Computed values

DFT (r2SCAN) run on tantalum tungsten molybdenum nitride (TaW3Mo16N10) (No. 44) finished: atomic volume = 12.1 Å³ per atom
r²SCAN+rVV10 run on potassium strontium nitride (KSr3N6) (No. 129) finished: atomic volume = 19.1 Å³ per atom
DFT (r2SCAN) run on Ni-Zn compound Ni2Zn3 (No. 139) finished: atomic volume = 12.1 Å³ per atom
DFT (r2SCAN) run on Zr2CN (No. 227) finished: atomic volume = 12.6 Å³ per atom